Simulation summary

Q: What does r²SCAN give for S solute at the Σ9 (114)[1-10] STGB in fcc Rh (solute coverage of 0.82 nm⁻²) (remark: this method missed its lab check)?
A: The segregation energy from its most stable site in bulk Rh (negative if bound) (most stable site) is -1.01 eV.